Computed values

The aluminum-tin pair (Al_C–Sn_C) in diamond (carbon) (charge 0, spin 1/2, about Cs symmetry, nucleus: C with 4 C at 1.50 to 1.62 Å and 1 Al at 2.11 Å, 2.98 Å from the atom with the most spin, mean of 2 alike) was studied in DD-PBE0 on HSE06 geometries, where its isotropic ¹³C hyperfine coupling a equals -13.6 MHz, its axial ¹³C hyperfine coupling b (A∥ = a + 2b) equals 1.23 MHz and its net spin on the atom (in its Voronoi cell) equals 0.002 electrons.